Computed values

With r2SCAN meta-GGA, we obtain for a complex of Se incorporated on the S sublattice and C incorporated on the S sublattice in molybdenite (molybdenum disulfide) (P6₃/mmc) (2H polytype, at the measured lattice, charge 0, atom: Se with 3 Mo at 2.55 Å, 1 C at 2.63 Å and 6 S at 3.22 Å, part of the defect) a QTAIM atomic charge of Se in the ground state of -0.34 e.
Calculations on the gas-phase protolysis Rh(Me-amd)(CO)₂ + HBr → RhBr(CO)₂ + HMe-amd (HMe-amd: N,N'-dimethylacetamidine, Me-amd: N,N'-dimethylacetamidinate) with PBE0-D3(BJ)//ωB97X-D3(BJ) (remark: the same calculation in ωB97M-V missed its lab check on transition metals' reaction enthalpies) yield a ΔrH(298 K) of 25.1 kJ mol⁻¹.
Calculations on an O atom (neighbours Ga at 1.83 Å (which has 4 O), Ga at 1.90 Å (5 O), Zn at 1.92 Å (4 O)) in amorphous mixed oxide of indium, gallium and zinc in the atomic proportions 1:2:1 (melt-quench model no. 5, without defects, 1 eV smearing, energy calibration from the experimental ZnO peak position) with r2SCAN with half a core hole (remark: not checked against measurements; a learned potential made the glass) yield an O K-edge absorption intensity at the top of peak 1 of 2 (as a cross section) of 1.28 Mb and an O K-edge XAS intensity at the top of peak 2 of 2 (as a cross section) of 0.52 Mb.
With RPBE, we obtain for a threefold-coordinated Si atom with one dangling bond and three Si neighbours, near the interface between Al₂O₃ and Si(001) (0.5 Å into the Si from interface 2, the lower (001) face of Si against Al2O3, total charge 0, reaction: Si-H + H′2 → Si-H′ + HH′) (remark: one path at one site in one model; the same calculation in HSE06 missed its lab check) an energy barrier from the initial state to the transition state of 2.42 eV, an energy of the transition state relative to the final state of 2.34 eV and a reaction energy (negative = exothermic) of 0.08 eV.
Calculations on the Ge(SiH₃)₂(OH)-GeH₃ + H₂O₂ reaction in water (Ge-Ge bond oxidation, SiGe cluster model) (concerted oxidation with 3 additional explicit waters, etchant concentration 1 mol L⁻¹) with ωB97M-V/SMD//B3LYP-D4 (remark: this method missed its lab check; ωB97M-V's barriers for Ge and SiGe are far above those from measured etch rates) yield a gas-phase electronic contribution to the activation free energy at 25 °C of 26.8 kJ mol⁻¹, a ΔZPVE term in ΔG‡ (25 °C) of 2.8 kJ mol⁻¹ and a thermal enthalpy contribution to the Gibbs free energy of activation at 25 °C of -3.3 kJ mol⁻¹.
With r2SCAN on HSE06 geometries, we obtain for a complex of a Li interstitial and La incorporated on the Hf sublattice in m-hafnium oxide (charge +2, spin 1, about C1 symmetry, nucleus: Hf with 7 O at 2.01 to 2.38 Å and 1 Li at 2.78 Å, 3.96 Å from the atom with the most spin) a Voronoi atomic spin population ρ of -0.013 electrons.
Calculations on the gas-phase dissociative electron attachment e⁻ + TiF3(NMe2) → TiF3⁻ + NMe2 with CCSD(T)//ωB97X-D3(BJ) (remark: not checked against measurements; some of this molecule's thresholds have a large triples correction; spin-contaminated) yield a thermodynamic threshold energy at 0 K of 2.40 eV.
Calculations on Pt incorporated on the Ga sublattice in monoclinic gallium oxide (charge 0, spin 1/2, on the Ga site with 6 O at a mean 2.00 Å, about C1 symmetry, nucleus: Ga with 6 O at 1.93 to 2.13 Å, 3.13 Å from the atom with the most spin) with HSE06 hybrid DFT (remark: the isotropic part lacks core polarization) yield a ⁶⁹Ga principal hyperfine coupling constant (smallest in magnitude) of -16.3 MHz, an intermediate-magnitude principal value of the ⁶⁹Ga hyperfine tensor of -16.8 MHz and a ⁶⁹Ga principal hyperfine coupling constant (largest in magnitude) of -17.1 MHz.
Calculations on Ca incorporated on the Mo sublattice in 2H-molybdenum ditelluride with r2SCAN+rVV10 with HSE06 band edges yield a zero-phonon line (ZPL) for hole capture at q = -2 of 0.86 eV, a lattice relaxation energy for hole capture by the -2 charge state of 0.04 eV and a photoluminescence linewidth at 300 K for recombination of a valence-band hole with the defect in charge state -2 of 0.11 eV.
Calculations on an O vacancy near the interface of orthorhombic HfO₂(100) on amorphous SiO₂ (3.0 Å into the orthorhombic HfO2 from interface 1, total charge 0, reaction: among the atoms of the O vacancy + H2, a step that breaks Hf-H and forms Hf-H and Hf-H) with HSE06 hybrid DFT (remark: one path at one site in one model; not checked against measurements) yield an energy of the final state with respect to the neutral site plus free H₂ of -0.99 eV.
Calculations on an ordered monolayer of the carboxylic acid C13H10O2 (R-COOH → RCOO* + ½ H2, R = biphenyl-4-yl) on bare Cu(100) substrate (grafting density 3.94 molecules/nm², 2 per simulation cell) with rev-vdW-DF2 (remark: not checked against measurements) yield a per-molecule reaction energy ΔEr (from the uncoated surface and gaseous reactant, ΔEr < 0 favorable) of -1.60 eV, an area-normalised energy of reaction between the uncoated substrate and the vapour (negative when exothermic) of -6.3 eV/nm² and a φ (uncoated substrate) of 4.82 eV.
With HSE06 hybrid DFT, we obtain for Hf-for-Si substitution near the HfO₂/Si(001) interface (lower Si(001)/HfO₂ interface (no. 2), 0.4 Å into the amorphous HfO₂, site bonded to 2 O + 2 Si) (remark: one site in one model; this method missed its lab check) an isotropic Si-29 hyperfine coupling constant of the atom with the largest spin density, charge state +1 of -286.4 MHz.
Calculations on a free-standing (100) film of 6 cation layers cut from body-centred tetragonal (P42/mnm) AlN (indexed on a 5.3 × 5.3 × 3.1 Å cell, 2×1 cell, with 3 H2O taken up on each face per 33 Å² cell) with one-shot HSE06 on r2SCAN+rVV10 orbitals and geometries (remark: not checked against measurements; sensitive to the arrangement of H; the k-mesh can miss a band edge) yield an electron affinity E_vac − EC (bulk EC, avg. of both faces) of 0.85 eV.
Calculations on a surface O atom (bonded to Ga and In, and to Ti of the adsorbate; 0.4 Å below the adsorbate-free surface's top heavy atom) beside the adsorbed product of the step O-Ti(NMe2)3* + H2O → O-Ti(NMe2)2(OH)* + HNMe2 (earlier: Ti(NMe2)4 binds at O-H and loses NMe2 as HNMe2) on OH-terminated amorphous InGaZnO₄ (6.9 OH nm⁻²) (surface coverage 0.86 nm⁻²) with HSE06 ΔSCF on r2SCAN+rVV10 geometries (remark: its lab check passed, but had no case like this; one small patch, and a learned potential made the glass; the surface is metastable, as it has a lower form; the product may have lower forms) yield an EB(O 1s) (adsorbate-free surface E_vac = 0, calibrated to one experimental line) of 534.64 eV and an oxygen 1s core-electron binding energy shift (ΔCEBE) from the same level in the substrate of 0.11 eV.
Calculations on a complex of Se on a lattice site and Al on a lattice site in silicon (lowest-energy configuration for each charge state) with r2SCAN meta-GGA yield a lowest principal value of the force dipole tensor at defect charge q = 0 (positive when it dilates the crystal) of 1.9 eV, a second-largest principal component of the elastic dipole tensor for charge state 0 (positive if the defect expands the lattice) of 7.0 eV and a P1 in the 0 charge state (elastic dipole principal values ordered P1 ≥ P2 ≥ P3, positive for dilatation of the crystal) of 7.0 eV.
With ωB97M-V/SMD//B3LYP-D4, we obtain for the first transition state in the aqueous cleavage of the Zr-N bond of Zr(OH)3-NHZr(OH)3 (a cluster model of the oxidised surface of a nitride of Zr) by HF2⁻ (3 further explicit waters, etchant at 1 mol/L, a path on which the metal first binds the new group; at this point: Zr-F forms) a Wiberg bond order between the central Zr and the leaving N of 0.53.